When Hf<sub>3</sub>Pd<sub>2</sub>Zn<sub>4</sub> (C2/m, #12) is calculated with DFT (r2SCAN), the worst-axis ρ<sub>0λ</sub> is 21.1 ×10⁻¹⁶ Ω m².
When Mn<sub>2</sub>O(BO<sub>3</sub>) (P2<sub>1</sub>/c, #14) is calculated with r2SCAN+U, the magnetic moment per atom is 0.00 Bohr magnetons per atom.
We ran DFT (r2SCAN) on MgRhAl4 (Pmma) and found that its minimum rhodium–aluminum bond distance d<sub>min</sub> is 2.40 Å and its minimum magnesium–rhodium bond distance d<sub>min</sub> is 2.63 Å.
When Fr<sub>2</sub>LiPuI<sub>6</sub> (Fm-3m, #225) is calculated with r2SCAN+rVV10, the mean atomic volume is 43.3 Å³ per atom.
When C17H13NO2 (P21) is calculated with r2SCAN+rVV10, the energy separation ΔE to the next valence band is 0.00 eV.
When TlGdW<sub>2</sub>O<sub>8</sub> (C2/c, #15) is calculated with DFT (r2SCAN), the Gd 4f orbital occupancy per atom is 7.1, the Gd 4f-band center vs. VBM (occupied states) is -2.35 eV, the W 5d orbital occupancy per atom is 3.1, the W 5d-band center vs. VBM (occupied states) is -4.12 eV, the O 2p orbital occupancy per atom is 4.8 and the O 2p-band center vs. VBM (occupied states) is -2.40 eV.
When Rb(O<sub>2</sub>)<sub>3</sub>F<sub>2</sub> (C2/m, #12) is calculated with hybrid DFT (HSE06), the magnitude of the largest O magnetic moment within atomic spheres is 0.55 Bohr magnetons and the magnitude of the largest F magnetic moment within atomic spheres is 0.34 Bohr magnetons.
We ran r2SCAN+U on ZnNiSiO<sub>4</sub> (Cmcm, #63) and found that its ΔE<sub>f</sub> is -2.16 eV/atom.